Computed values

Compound, Space group, System, Method, Remark, Result
SnGeSSe, P3m1, -, B3LYP, "doubtful: the step to a band edge, which was taken from another method's bands, may not hold here", calculated bandgap energy 0.32 eV
tetragonal SnSeN2S, No. 119, +1% uniaxial deformation along [110], PBEsol, -, average strain perpendicular to the loading direction -0.309 %